Computed values

MgTe (Fm-3m), at 0.5 GPa | G0W0+BSE | refractive index at 589 nm including excitonic effects: 3.117